Q: What does HSE06-D3(BJ)//r2SCAN+rVV10 give for the etch step (*O)2SiF(OH) + HF(g) + H2O(g) → (*O)2SiF2 + H2O(g) + H2O(g) (HF replacing OH, with H2O as the proton's relay) on hydroxylated α-quartz SiO₂(0001) (9.7 geminal silanols/nm²) (in-plane cell area of 1.44 nm²) (remark: r2SCAN+rVV10 missed its lab check on barriers)?
A: The activation energy from the adsorbed state is 1.01 eV, the E(TS) − E(separated reactants) is -0.02 eV, the E(TS) − E(adsorbed products) is 0.92 eV and the overall barrier height (greatest energy of any state above any preceding one, desorption steps included) is 1.16 eV.

Task: estimate the HSE06-D3(BJ)//r2SCAN+rVV10 with a ωB97M-V cluster correction result for the etch step (*Ge)2(*GeH)Ge• + NF3(g) → (*Ge)2(*GeH)GeF + NF2(g) (the dangling bond taking F from NF3) on Ge(100)-(2×1), with one H on each dimer atom (1.28 nm² cell) (remark: r2SCAN+rVV10 missed its lab check on barriers; semilocal DFT tends to lower or remove radicals' barriers).
Answer: activation energy from the adsorbed state 0.44 eV, E(TS) − E(separated reactants) 0.31 eV, E(TS) − E(adsorbed products) 2.74 eV and overall barrier height (greatest energy of any state above any preceding one, desorption steps included) 0.44 eV